Relaxed structures from a DFT study of these cases:
- a 2-atom Sn cluster on β-Si3N4(10-10) with 4.5 NH2 and 4.5 NH per nm²
- a single Sn adatom on β-Si3N4(10-10) with 4.5 NH2 and 4.5 NH per nm²
- a 3-atom Sn cluster on β-Si3N4(10-10) with 4.5 NH2 and 4.5 NH per nm²
- a 4-atom Sn cluster on β-Si3N4(10-10) with 4.5 NH2 and 4.5 NH per nm²
- a 5-atom Sn cluster on β-Si3N4(10-10) with 4.5 NH2 and 4.5 NH per nm²
- a 6-atom Sn cluster on β-Si3N4(10-10) with 4.5 NH2 and 4.5 NH per nm²

They can include metastable forms and reference structures, such as a clean host or a free molecule. Learned potentials proposed many of the starting structures, and made any amorphous part.

A slab (H30N54Si36Sn, net moment 2 μB), relaxed in r2SCAN+rVV10 with the first 48 atoms held:
121
Lattice="11.5584 0 0 -1.5723 11.451 0 0 0 27.6" pbc="T T F"
H 10.956 0.417 2
H 8.768 2.326 2
H 6.58 4.234 2
H 4.391 6.142 2
H 2.203 8.051 2
H 0.014 9.96 2
H 4.838 0.961 3.159
H 2.649 2.87 3.159
H 0.461 4.778 3.159
H 9.831 6.686 3.159
H 7.642 8.595 3.159
H 5.454 10.504 3.159
Si 10.872 0.317 3.477
Si 8.683 2.225 3.477
Si 6.495 4.134 3.477
Si 4.306 6.042 3.477
Si 2.118 7.951 3.477
Si -0.071 9.859 3.477
N 5.232 0.477 3.956
N 9.247 0.663 3.975
N 3.044 2.386 3.956
N 7.058 2.571 3.975
N 0.855 4.294 3.956
N 4.87 4.48 3.975
N 10.225 6.203 3.956
N 2.681 6.388 3.975
N 8.037 8.111 3.956
N 0.493 8.297 3.975
N 5.848 10.02 3.956
N 9.863 10.205 3.975
N 0.355 1.511 4.179
N 9.725 3.42 4.179
N 7.536 5.328 4.179
N 5.348 7.237 4.179
N 3.159 9.145 4.179
N 0.971 11.054 4.179
Si 1.998 1.186 4.629
Si -0.19 3.095 4.629
Si 9.18 5.004 4.629
Si 6.991 6.912 4.629
Si 4.803 8.82 4.629
Si 2.614 10.729 4.629
Si 6.138 1.516 4.997
Si 3.95 3.425 4.997
Si 1.761 5.333 4.997
Si -0.427 7.242 4.997
Si 8.943 9.15 4.997
Si 6.754 11.059 4.997
N 7.252 0.604 5.947
N 2.873 4.411 5.946
N 0.685 6.321 5.948
N 7.868 10.14 5.941
N 5.069 2.51 5.95
N 10.056 8.232 5.95
N 2.12 1.275 6.358
N -0.069 3.182 6.354
N 9.291 5.08 6.354
N 7.112 7.001 6.354
N 4.929 8.911 6.358
N 2.737 10.817 6.358
Si 3.243 0.359 7.313
Si 1.055 2.269 7.311
Si 10.433 4.18 7.304
Si 8.239 6.089 7.302
Si 6.044 7.988 7.309
Si 3.855 9.897 7.311
Si 7.374 0.729 7.67
Si 5.192 2.645 7.678
Si 3.001 4.554 7.672
Si 0.814 6.461 7.676
Si 10.186 8.361 7.678
Si 7.992 10.262 7.661
N 9.012 0.387 8.13
N 4.641 4.224 8.143
N 2.454 6.135 8.139
N 6.838 2.312 8.169
N 0.263 8.042 8.156
N 9.624 9.941 8.154
N 4.165 1.423 8.292
N 1.967 3.339 8.279
N -0.233 5.257 8.278
N 9.129 7.164 8.295
N 6.946 9.062 8.311
N 4.768 10.968 8.303
N 0.155 1.237 8.388
N 9.539 3.136 8.377
N 7.339 5.057 8.369
N 5.156 6.956 8.379
N 2.969 8.863 8.381
N 0.776 10.78 8.388
Si 10.071 1.555 8.828
Si 7.913 3.503 8.821
Si -0.859 11.106 8.846
Si 5.707 5.383 8.852
Si 3.525 7.285 8.857
Si 1.34 9.199 8.863
H 7.334 8.588 9.117
H 5.125 10.515 9.134
H 4.406 1.059 9.202
H 9.309 6.826 9.238
H 1.996 3.149 9.27
H -0.323 5.144 9.283
N 9.792 1.347 10.525
N 7.902 3.459 10.592
N 5.667 5.111 10.558
N 3.476 7.006 10.558
N 1.31 8.939 10.569
N -0.92 10.828 10.552
H 9.48 0.441 10.838
H 8.261 2.556 10.906
H 6.957 3.646 10.936
H 4.742 5.276 10.942
H 2.572 7.226 10.963
H 0.416 9.18 10.981
H 9.727 10.77 10.976
H 6.329 5.675 11.087
H 4.194 7.478 11.093
H 2.041 9.418 11.08
H -0.329 11.415 11.125
H 10.408 1.776 11.203
Sn 9.296 4.992 11.685

A slab (H30N54Si36Sn, net moment 2 μB), relaxed in r2SCAN+rVV10 with the first 48 atoms held:
121
Lattice="11.5584 0 0 -1.5723 11.451 0 0 0 27.6" pbc="T T F"
H 10.956 0.417 2
H 8.768 2.326 2
H 6.58 4.234 2
H 4.391 6.142 2
H 2.203 8.051 2
H 0.014 9.96 2
H 4.838 0.961 3.159
H 2.649 2.87 3.159
H 0.461 4.778 3.159
H 9.831 6.686 3.159
H 7.642 8.595 3.159
H 5.454 10.504 3.159
Si 10.872 0.317 3.477
Si 8.683 2.225 3.477
Si 6.495 4.134 3.477
Si 4.306 6.042 3.477
Si 2.118 7.951 3.477
Si -0.071 9.859 3.477
N 5.232 0.477 3.956
N 9.247 0.663 3.975
N 3.044 2.386 3.956
N 7.058 2.571 3.975
N 0.855 4.294 3.956
N 4.87 4.48 3.975
N 10.225 6.203 3.956
N 2.681 6.388 3.975
N 8.037 8.111 3.956
N 0.493 8.297 3.975
N 5.848 10.02 3.956
N 9.863 10.205 3.975
N 0.355 1.511 4.179
N 9.725 3.42 4.179
N 7.536 5.328 4.179
N 5.348 7.237 4.179
N 3.159 9.145 4.179
N 0.971 11.054 4.179
Si 1.998 1.186 4.629
Si -0.19 3.095 4.629
Si 9.18 5.004 4.629
Si 6.991 6.912 4.629
Si 4.803 8.82 4.629
Si 2.614 10.729 4.629
Si 6.138 1.516 4.997
Si 3.95 3.425 4.997
Si 1.761 5.333 4.997
Si -0.427 7.242 4.997
Si 8.943 9.15 4.997
Si 6.754 11.059 4.997
N 7.252 0.602 5.946
N 5.064 2.508 5.943
N 2.874 4.413 5.941
N 0.687 6.328 5.949
N 7.867 10.143 5.945
N 10.061 8.237 5.95
N 2.124 1.276 6.354
N -0.075 3.174 6.353
N 9.301 5.087 6.358
N 7.115 6.996 6.361
N 4.929 8.902 6.361
N 2.743 10.815 6.358
Si 3.25 0.366 7.305
Si 1.053 2.262 7.306
Si 10.427 4.168 7.31
Si 8.241 6.081 7.312
Si 6.055 7.992 7.313
Si 3.87 9.907 7.309
Si 7.38 0.742 7.672
Si 5.196 2.644 7.667
Si 3 4.541 7.663
Si 0.809 6.455 7.675
Si 10.184 8.372 7.678
Si 7.996 10.282 7.67
N 9.015 0.408 8.141
N 6.831 2.322 8.143
N 4.641 4.223 8.128
N 2.457 6.127 8.127
N 9.631 9.951 8.14
N 0.264 8.035 8.175
N 4.163 1.431 8.285
N 1.958 3.341 8.271
N -0.237 5.253 8.292
N 9.138 7.163 8.304
N 6.955 9.068 8.306
N 4.774 10.974 8.304
N 0.166 1.232 8.379
N 9.538 3.139 8.383
N 7.349 5.055 8.39
N 5.163 6.955 8.396
N 2.974 8.865 8.379
N 0.783 10.781 8.369
Si 5.711 5.366 8.843
Si 3.523 7.285 8.811
Si 1.339 9.214 8.839
Si 10.094 1.561 8.853
Si 7.909 3.473 8.858
Si -0.85 11.107 8.851
H 7.311 8.632 9.147
H 5.125 10.539 9.147
H 4.387 1.088 9.208
H -0.018 4.937 9.231
H 9.454 6.748 9.171
H 2.001 3.168 9.267
N 5.606 5.087 10.533
N 10.044 1.286 10.557
N 7.873 3.204 10.565
N 3.363 7.099 10.58
N 1.355 9.036 10.569
N -0.908 10.825 10.552
H 2.731 7.85 10.899
H 9.739 11.06 10.936
H 9.136 1.512 10.952
H 6.98 3.451 10.973
H 4.736 4.779 10.957
H 0.422 9.021 10.968
H 1.846 9.801 11.022
H 10.751 1.791 11.079
H 8.603 3.686 11.076
H 4.254 7.152 11.061
H -0.207 11.324 11.088
H 6.178 5.597 11.19
Sn 2.143 5.354 11.633

A slab (H30N54Si36Sn, net moment 2 μB), relaxed in r2SCAN+rVV10 with the first 48 atoms held:
121
Lattice="11.5584 0 0 -1.5723 11.451 0 0 0 27.6" pbc="T T F"
H 10.956 0.417 2
H 8.768 2.326 2
H 6.58 4.234 2
H 4.391 6.142 2
H 2.203 8.051 2
H 0.014 9.96 2
H 4.838 0.961 3.159
H 2.649 2.87 3.159
H 0.461 4.778 3.159
H 9.831 6.686 3.159
H 7.642 8.595 3.159
H 5.454 10.504 3.159
Si 10.872 0.317 3.477
Si 8.683 2.225 3.477
Si 6.495 4.134 3.477
Si 4.306 6.042 3.477
Si 2.118 7.951 3.477
Si -0.071 9.859 3.477
N 5.232 0.477 3.956
N 9.247 0.663 3.975
N 3.044 2.386 3.956
N 7.058 2.571 3.975
N 0.855 4.294 3.956
N 4.87 4.48 3.975
N 10.225 6.203 3.956
N 2.681 6.388 3.975
N 8.037 8.111 3.956
N 0.493 8.297 3.975
N 5.848 10.02 3.956
N 9.863 10.205 3.975
N 0.355 1.511 4.179
N 9.725 3.42 4.179
N 7.536 5.328 4.179
N 5.348 7.237 4.179
N 3.159 9.145 4.179
N 0.971 11.054 4.179
Si 1.998 1.186 4.629
Si -0.19 3.095 4.629
Si 9.18 5.004 4.629
Si 6.991 6.912 4.629
Si 4.803 8.82 4.629
Si 2.614 10.729 4.629
Si 6.138 1.516 4.997
Si 3.95 3.425 4.997
Si 1.761 5.333 4.997
Si -0.427 7.242 4.997
Si 8.943 9.15 4.997
Si 6.754 11.059 4.997
N 7.252 0.6 5.942
N 5.069 2.515 5.95
N 0.686 6.321 5.946
N 10.057 8.231 5.948
N 7.868 10.139 5.946
N 2.881 4.42 5.95
N 2.119 1.276 6.359
N -0.069 3.187 6.357
N 9.298 5.091 6.355
N 7.101 6.99 6.354
N 4.922 8.91 6.355
N 2.739 10.822 6.358
Si 3.243 0.362 7.311
Si 1.054 2.273 7.313
Si 10.428 4.182 7.311
Si 8.246 6.096 7.304
Si 6.051 8.002 7.302
Si 3.856 9.902 7.308
Si 7.378 0.724 7.662
Si 5.195 2.643 7.676
Si 3.007 4.556 7.678
Si 0.815 6.466 7.67
Si 10.188 8.375 7.676
Si 8.002 10.267 7.671
N 9.012 0.394 8.133
N 6.837 2.301 8.144
N 2.455 6.136 8.141
N 0.269 8.048 8.134
N 4.654 4.226 8.169
N 9.638 9.957 8.157
N 4.158 1.431 8.3
N 1.978 3.337 8.289
N -0.22 5.254 8.279
N 9.141 7.171 8.278
N 6.945 9.074 8.293
N 4.76 10.975 8.307
N 0.152 1.248 8.388
N 9.533 3.151 8.393
N 7.351 5.059 8.38
N 5.151 6.974 8.373
N 2.968 8.873 8.382
N 0.781 10.781 8.382
Si 10.07 1.562 8.834
Si 7.889 3.482 8.838
Si 5.723 5.419 8.822
Si 3.518 7.298 8.849
Si 1.336 9.201 8.853
Si -0.847 11.121 8.864
H 5.124 10.513 9.131
H 4.48 1.003 9.158
H 2.183 2.999 9.218
H 7.124 8.735 9.236
H -0.201 5.072 9.271
H 9.036 7.069 9.283
N 9.911 1.255 10.527
N 7.627 3.357 10.547
N 5.696 5.376 10.593
N 3.466 7.029 10.556
N 1.272 8.921 10.555
N -0.871 10.889 10.575
H 9.089 0.773 10.852
H 7.639 2.423 10.926
H 6.047 4.469 10.912
H 4.749 5.57 10.927
H 2.538 7.196 10.932
H 0.361 9.13 10.951
H 9.82 11.208 10.991
H 8.195 3.959 11.136
H 4.123 7.598 11.088
H 1.977 9.403 11.098
H -0.101 11.336 11.058
H 10.239 1.918 11.213
Sn 7.073 6.92 11.686

A slab (H30N54Si36Sn, net moment 2 μB), relaxed in r2SCAN+rVV10 with the first 48 atoms held:
121
Lattice="11.5584 0 0 -1.5723 11.451 0 0 0 27.6" pbc="T T F"
H 10.956 0.417 2
H 8.768 2.326 2
H 6.58 4.234 2
H 4.391 6.142 2
H 2.203 8.051 2
H 0.014 9.96 2
H 4.838 0.961 3.159
H 2.649 2.87 3.159
H 0.461 4.778 3.159
H 9.831 6.686 3.159
H 7.642 8.595 3.159
H 5.454 10.504 3.159
Si 10.872 0.317 3.477
Si 8.683 2.225 3.477
Si 6.495 4.134 3.477
Si 4.306 6.042 3.477
Si 2.118 7.951 3.477
Si -0.071 9.859 3.477
N 5.232 0.477 3.956
N 9.247 0.663 3.975
N 3.044 2.386 3.956
N 7.058 2.571 3.975
N 0.855 4.294 3.956
N 4.87 4.48 3.975
N 10.225 6.203 3.956
N 2.681 6.388 3.975
N 8.037 8.111 3.956
N 0.493 8.297 3.975
N 5.848 10.02 3.956
N 9.863 10.205 3.975
N 0.355 1.511 4.179
N 9.725 3.42 4.179
N 7.536 5.328 4.179
N 5.348 7.237 4.179
N 3.159 9.145 4.179
N 0.971 11.054 4.179
Si 1.998 1.186 4.629
Si -0.19 3.095 4.629
Si 9.18 5.004 4.629
Si 6.991 6.912 4.629
Si 4.803 8.82 4.629
Si 2.614 10.729 4.629
Si 6.138 1.516 4.997
Si 3.95 3.425 4.997
Si 1.761 5.333 4.997
Si -0.427 7.242 4.997
Si 8.943 9.15 4.997
Si 6.754 11.059 4.997
N 7.252 0.597 5.948
N 5.064 2.506 5.947
N 2.875 4.417 5.941
N 0.691 6.332 5.948
N 7.867 10.138 5.946
N 10.063 8.237 5.95
N 2.118 1.276 6.354
N -0.065 3.187 6.358
N 9.301 5.094 6.359
N 7.113 7.004 6.358
N 4.921 8.907 6.355
N 2.724 10.807 6.354
Si 3.247 0.367 7.301
Si 1.052 2.267 7.308
Si 10.424 4.178 7.311
Si 8.237 6.09 7.313
Si 6.051 7.999 7.312
Si 3.87 9.912 7.304
Si 7.383 0.74 7.676
Si 5.197 2.634 7.673
Si 3.001 4.54 7.661
Si 0.816 6.459 7.674
Si 10.189 8.373 7.678
Si 7.997 10.284 7.67
N 9.023 0.414 8.135
N 4.634 4.213 8.138
N 2.457 6.117 8.139
N 9.637 9.953 8.14
N 6.833 2.322 8.156
N 0.277 8.043 8.169
N 4.14 1.44 8.294
N 1.955 3.341 8.309
N -0.219 5.247 8.301
N 9.161 7.153 8.289
N 6.962 9.071 8.279
N 4.764 10.987 8.278
N 0.164 1.238 8.38
N 9.535 3.145 8.38
N 7.337 5.064 8.388
N 5.155 6.968 8.393
N 2.976 8.873 8.38
N 0.775 10.79 8.372
Si 5.697 5.38 8.837
Si 3.51 7.294 8.834
Si 1.348 9.235 8.822
Si -0.858 11.114 8.848
Si 10.091 1.567 8.853
Si 7.907 3.485 8.863
H 2.329 2.873 9.125
H 0.118 4.808 9.147
H 4.319 1.101 9.236
H 9.371 6.812 9.216
H 6.971 8.898 9.273
H 4.66 10.884 9.283
N 5.563 5.072 10.532
N 3.237 7.143 10.539
N 10.031 1.287 10.555
N 7.883 3.243 10.573
N 1.324 9.195 10.593
N -0.907 10.846 10.556
H 4.696 4.691 10.874
H 3.131 6.206 10.895
H 1.674 8.289 10.912
H 0.377 9.392 10.928
H 9.724 11.012 10.933
H 9.123 1.507 10.953
H 7.005 3.539 10.985
H 10.742 1.766 11.094
H 8.637 3.708 11.063
H -0.25 11.415 11.086
H 5.939 5.735 11.195
H 3.832 7.678 11.162
Sn 2.71 10.731 11.684

A slab (H30N54Si36Sn, net moment 2 μB), relaxed in PBEsol with the first 48 atoms held:
121
Lattice="11.5584 0 0 -1.5723 11.451 0 0 0 27.6" pbc="T T F"
H 10.956 0.417 2
H 8.768 2.326 2
H 6.58 4.234 2
H 4.391 6.142 2
H 2.203 8.051 2
H 0.014 9.96 2
H 4.838 0.961 3.159
H 2.649 2.87 3.159
H 0.461 4.778 3.159
H 9.831 6.686 3.159
H 7.642 8.595 3.159
H 5.454 10.504 3.159
Si 10.872 0.317 3.477
Si 8.683 2.225 3.477
Si 6.495 4.134 3.477
Si 4.306 6.042 3.477
Si 2.118 7.951 3.477
Si -0.071 9.859 3.477
N 5.232 0.477 3.956
N 9.247 0.663 3.975
N 3.044 2.386 3.956
N 7.058 2.571 3.975
N 0.855 4.294 3.956
N 4.87 4.48 3.975
N 10.225 6.203 3.956
N 2.681 6.388 3.975
N 8.037 8.111 3.956
N 0.493 8.297 3.975
N 5.848 10.02 3.956
N 9.863 10.205 3.975
N 0.355 1.511 4.179
N 9.725 3.42 4.179
N 7.536 5.328 4.179
N 5.348 7.237 4.179
N 3.159 9.145 4.179
N 0.971 11.054 4.179
Si 1.998 1.186 4.629
Si -0.19 3.095 4.629
Si 9.18 5.004 4.629
Si 6.991 6.912 4.629
Si 4.803 8.82 4.629
Si 2.614 10.729 4.629
Si 6.138 1.516 4.997
Si 3.95 3.425 4.997
Si 1.761 5.333 4.997
Si -0.427 7.242 4.997
Si 8.943 9.15 4.997
Si 6.754 11.059 4.997
N 7.255 0.604 5.947
N 5.072 2.519 5.954
N 2.882 4.423 5.956
N 0.686 6.323 5.952
N 10.055 8.23 5.956
N 7.869 10.139 5.954
N 2.125 1.28 6.365
N -0.063 3.187 6.364
N 9.306 5.093 6.362
N 7.107 6.993 6.359
N 4.93 8.917 6.361
N 2.746 10.828 6.364
Si 3.252 0.37 7.323
Si 1.062 2.278 7.326
Si 10.436 4.186 7.325
Si 8.255 6.101 7.316
Si 6.06 8.008 7.314
Si 3.865 9.911 7.32
Si 7.383 0.73 7.672
Si 5.2 2.648 7.685
Si 3.012 4.56 7.688
Si 0.823 6.472 7.682
Si 10.194 8.379 7.689
Si 8.008 10.27 7.685
N 0.278 8.055 8.15
N 9.018 0.398 8.152
N 6.843 2.307 8.16
N 4.66 4.231 8.179
N 2.463 6.142 8.159
N 9.645 9.962 8.175
N 4.172 1.429 8.334
N 1.991 3.333 8.318
N -0.208 5.254 8.302
N 9.144 7.178 8.3
N 6.941 9.084 8.325
N 4.767 10.979 8.341
N 0.163 1.255 8.415
N 9.544 3.158 8.424
N 7.362 5.066 8.404
N 5.16 6.981 8.393
N 2.979 8.881 8.401
N 0.793 10.789 8.404
Si 5.731 5.424 8.847
Si 10.078 1.566 8.862
Si 7.895 3.486 8.869
Si 3.526 7.305 8.877
Si 1.346 9.208 8.879
Si -0.837 11.125 8.89
H 4.614 0.912 9.099
H 5.238 10.439 9.073
H 2.312 2.905 9.187
H -0.09 4.986 9.278
H 9.064 7.039 9.315
H 7.168 8.691 9.252
N 9.919 1.242 10.562
N 7.612 3.372 10.582
N 5.68 5.378 10.621
N 3.477 7.046 10.593
N 1.275 8.929 10.59
N -0.87 10.888 10.609
H 9.073 0.767 10.869
H 6.024 4.454 10.938
H 4.716 5.613 10.933
H 7.628 2.431 10.973
H 2.54 7.269 10.959
H 0.347 9.18 10.961
H 9.799 11.235 10.993
H 4.16 7.617 11.112
H 1.979 9.445 11.123
H -0.109 11.376 11.087
H 10.226 1.929 11.25
H 8.164 4.005 11.174
Sn 7.082 6.908 11.67

A slab (H30N54Si36Sn, net moment 2 μB), relaxed in rev-vdW-DF2 with the first 48 atoms held:
121
Lattice="11.5584 0 0 -1.5723 11.451 0 0 0 27.6" pbc="T T F"
H 10.956 0.417 2
H 8.768 2.326 2
H 6.58 4.234 2
H 4.391 6.142 2
H 2.203 8.051 2
H 0.014 9.96 2
H 4.838 0.961 3.159
H 2.649 2.87 3.159
H 0.461 4.778 3.159
H 9.831 6.686 3.159
H 7.642 8.595 3.159
H 5.454 10.504 3.159
Si 10.872 0.317 3.477
Si 8.683 2.225 3.477
Si 6.495 4.134 3.477
Si 4.306 6.042 3.477
Si 2.118 7.951 3.477
Si -0.071 9.859 3.477
N 5.232 0.477 3.956
N 9.247 0.663 3.975
N 3.044 2.386 3.956
N 7.058 2.571 3.975
N 0.855 4.294 3.956
N 4.87 4.48 3.975
N 10.225 6.203 3.956
N 2.681 6.388 3.975
N 8.037 8.111 3.956
N 0.493 8.297 3.975
N 5.848 10.02 3.956
N 9.863 10.205 3.975
N 0.355 1.511 4.179
N 9.725 3.42 4.179
N 7.536 5.328 4.179
N 5.348 7.237 4.179
N 3.159 9.145 4.179
N 0.971 11.054 4.179
Si 1.998 1.186 4.629
Si -0.19 3.095 4.629
Si 9.18 5.004 4.629
Si 6.991 6.912 4.629
Si 4.803 8.82 4.629
Si 2.614 10.729 4.629
Si 6.138 1.516 4.997
Si 3.95 3.425 4.997
Si 1.761 5.333 4.997
Si -0.427 7.242 4.997
Si 8.943 9.15 4.997
Si 6.754 11.059 4.997
N 7.252 0.601 5.952
N 5.07 2.516 5.96
N 2.882 4.421 5.96
N 0.687 6.321 5.956
N 10.057 8.232 5.958
N 7.869 10.14 5.957
N 2.119 1.277 6.37
N -0.069 3.188 6.368
N 9.299 5.091 6.366
N 7.101 6.992 6.364
N 4.922 8.912 6.365
N 2.739 10.823 6.368
Si 3.251 0.372 7.333
Si 1.063 2.283 7.334
Si 10.437 4.193 7.333
Si 8.255 6.106 7.325
Si 6.06 8.013 7.322
Si 3.865 9.912 7.33
Si 7.391 0.739 7.678
Si 5.209 2.658 7.693
Si 3.022 4.571 7.694
Si 0.829 6.481 7.687
Si 10.201 8.39 7.693
Si 8.016 10.282 7.689
N 9.031 0.415 8.151
N 6.855 2.322 8.161
N 4.672 4.247 8.187
N 2.474 6.157 8.157
N 0.288 8.069 8.15
N 9.656 9.977 8.176
N 4.169 1.445 8.327
N 1.99 3.351 8.315
N -0.209 5.268 8.306
N 9.152 7.185 8.305
N 6.955 9.088 8.321
N 4.77 10.99 8.335
N 0.172 1.27 8.444
N 9.552 3.173 8.448
N 7.371 5.08 8.432
N 5.169 6.997 8.424
N 2.987 8.896 8.436
N 0.801 10.803 8.438
Si 10.083 1.578 8.883
Si 7.902 3.497 8.888
Si 5.738 5.436 8.873
Si 3.53 7.313 8.898
Si 1.349 9.216 8.903
Si -0.834 11.136 8.915
H 4.485 1.018 9.197
H 5.129 10.527 9.171
H 2.178 3.022 9.26
H -0.208 5.095 9.309
H 9.038 7.085 9.319
H 7.122 8.753 9.278
N 9.904 1.242 10.581
N 7.617 3.353 10.602
N 3.457 7.026 10.613
N 1.258 8.91 10.611
N -0.881 10.88 10.633
N 5.696 5.387 10.653
H 9.065 0.754 10.887
H 7.612 2.405 10.974
H 6.041 4.47 10.977
H 4.738 5.596 10.981
H 2.511 7.193 10.973
H 0.328 9.123 10.989
H 9.789 11.196 11.032
H -0.123 11.346 11.136
H 8.188 3.949 11.211
H 4.104 7.607 11.161
H 1.953 9.404 11.175
H 10.218 1.91 11.283
Sn 7.096 6.946 11.749

A slab (H30N54Si36Sn2), relaxed in r2SCAN+rVV10 with the first 48 atoms held:
122
Lattice="11.5584 0 0 -1.5723 11.451 0 0 0 27.6" pbc="T T F"
H 10.956 0.417 2
H 8.768 2.326 2
H 6.58 4.234 2
H 4.391 6.142 2
H 2.203 8.051 2
H 0.014 9.96 2
H 4.838 0.961 3.159
H 2.649 2.87 3.159
H 0.461 4.778 3.159
H 9.831 6.686 3.159
H 7.642 8.595 3.159
H 5.454 10.504 3.159
Si 10.872 0.317 3.477
Si 8.683 2.225 3.477
Si 6.495 4.134 3.477
Si 4.306 6.042 3.477
Si 2.118 7.951 3.477
Si -0.071 9.859 3.477
N 5.232 0.477 3.956
N 9.247 0.663 3.975
N 3.044 2.386 3.956
N 7.058 2.571 3.975
N 0.855 4.294 3.956
N 4.87 4.48 3.975
N 10.225 6.203 3.956
N 2.681 6.388 3.975
N 8.037 8.111 3.956
N 0.493 8.297 3.975
N 5.848 10.02 3.956
N 9.863 10.205 3.975
N 0.355 1.511 4.179
N 9.725 3.42 4.179
N 7.536 5.328 4.179
N 5.348 7.237 4.179
N 3.159 9.145 4.179
N 0.971 11.054 4.179
Si 1.998 1.186 4.629
Si -0.19 3.095 4.629
Si 9.18 5.004 4.629
Si 6.991 6.912 4.629
Si 4.803 8.82 4.629
Si 2.614 10.729 4.629
Si 6.138 1.516 4.997
Si 3.95 3.425 4.997
Si 1.761 5.333 4.997
Si -0.427 7.242 4.997
Si 8.943 9.15 4.997
Si 6.754 11.059 4.997
N 7.251 0.596 5.942
N 2.88 4.418 5.947
N 0.684 6.324 5.945
N 10.056 8.228 5.941
N 7.865 10.136 5.938
N 5.069 2.511 5.951
N 2.112 1.274 6.357
N -0.07 3.183 6.357
N 9.301 5.092 6.355
N 7.113 7.014 6.365
N 4.925 8.924 6.359
N 2.724 10.815 6.357
Si 3.235 0.361 7.314
Si 1.051 2.268 7.315
Si 10.427 4.177 7.313
Si 8.243 6.082 7.301
Si 6.025 8 7.306
Si 3.849 9.908 7.315
Si 7.39 0.735 7.665
Si 5.205 2.641 7.68
Si 3.008 4.555 7.674
Si 0.816 6.47 7.67
Si 10.212 8.381 7.657
Si 8.008 10.294 7.655
N 9.032 0.406 8.109
N 2.449 6.134 8.128
N 0.276 8.056 8.141
N 9.64 9.953 8.103
N 6.849 2.308 8.152
N 4.653 4.223 8.162
N 4.164 1.428 8.287
N 1.964 3.347 8.288
N -0.243 5.273 8.284
N 9.131 7.189 8.283
N 4.812 10.947 8.274
N 0.16 1.25 8.404
N 9.534 3.153 8.388
N 7.346 5.066 8.378
N 5.13 6.968 8.36
N 2.963 8.88 8.385
N 7.025 9.008 8.358
N 0.768 10.797 8.398
H 7.76 8.315 8.618
Si 5.717 5.42 8.827
Si 10.07 1.574 8.859
Si 7.895 3.494 8.865
Si 3.501 7.298 8.854
Si 1.336 9.221 8.88
Si -0.873 11.112 8.856
H 4.295 1.145 9.248
H 2.13 3.042 9.236
H -0.105 4.995 9.245
H 9.29 6.897 9.241
H 4.852 10.757 9.271
N 9.774 1.385 10.531
N 3.421 6.994 10.546
N -1.023 10.767 10.53
N 7.652 3.42 10.571
N 5.657 5.35 10.586
N 1.3 8.965 10.578
H 9.489 0.461 10.85
Sn 6.82 9.32 10.788
H 9.629 10.427 10.841
H 5.992 4.437 10.906
H 4.695 5.535 10.889
H 2.482 7.099 10.914
H 7.984 2.54 10.953
H 0.438 9.29 11.003
H 8.109 4.164 11.093
H 4.047 7.58 11.101
H 2.092 9.333 11.09
H 10.358 1.845 11.215
H -0.643 11.413 11.207
Sn 6.793 6.838 12.008
